First-principles data

crystal & case & functional & remark & result \\
\hline
the aqueous cleavage of the Si-H bond of SiF3-H by HF & 3 further explicit waters, etchant at 1 mol/L, associative path & ωB97M-V/SMD//B3LYP-D4 & this method missed its lab check & ΔG of the reactant complex vs. separated reactants (25 °C) 28.6 kJ/mol; relative free energy ΔG of the adduct IM1 at 25 °C (separated reactants taken as zero) -1.0 kJ/mol; relative free energy of TS2 at 25 °C (Si-O bond formation, separated reactants taken as zero) 24.6 kJ/mol; relative free energy at 25 °C of the adduct formed as the second intermediate, with the sum of the isolated reactants set to zero 19.1 kJ/mol; Gibbs energy of the third transition state relative to the separated reactants (Si-H breaks and H transfer, 25 °C) 47.3 kJ/mol; relative free energy of the product complex (PC) at 25 °C, with the sum of the isolated reactants set to zero -82.7 kJ/mol \\
solid-phase Ru(C$_{5}$H$_{5}$)(CO)$_{2}$Cl & molecular crystal, space group P21/c, 4 formula units per primitive cell & rev-vdW-DF2 & this method missed its lab check on differences between like compounds & ZPE correction to the sublimation energy -3.2 kJ/mol \\